Calculated properties

- La2Cu3 [Cmcm]: r2SCAN states at the Fermi level per eV per atom of its element (La 5d) 1.12, states at the Fermi level per eV per atom of its element (La 4f) 0.12, states at the Fermi level per eV per atom of its element (Cu 3d) 0.065
- Fe4NbNi [F-43m]: r2SCAN states at the Fermi level per eV per atom of its element (Nb 4d) 0.65, states at the Fermi level per eV per atom of its element (Fe 3d) 0.44, states at the Fermi level per eV per atom of its element (Ni 3d) 0.40